[DFT (PBEsol)] AgCl2F4FrSn (space group C2, #5): ΔEf = -1.91 eV per atom
[HSEsol] GaIn3Se3Te (space group R3m, #160), point defect Sn_Ga, 1 in 4: calculated E_LUMO − E_HOMO = 0.000 eV